DFT results

- Hf<sub>4</sub>AuCuC<sub>2</sub> in P-6m2: MACE-MPA-0 (machine-learned potential) (remark: without LO-TO splitting) top optical phonon 397 cm⁻¹
- CaTiF6 in Fm-3m, -1% biaxial strain in the (001) plane: WC (remark: doubtful) hole mass (harmonic mean over directions) 4.707 m_e
- YTi<sub>2</sub>N<sub>3</sub> in I4/mmm, +2% biaxial strain in the (001) plane, other dimensions held: LDA (remark: doubtful: the average over energy may be far from the value at the Fermi level itself, and can even change the other way) density of states within about 0.2 eV of the Fermi level 0.434 states/eV per atom
- CsRbH<sub>2</sub>Cl<sub>4</sub> in I422, at 0.5 GPa: DD-PBE0 calculated band gap 8.6 eV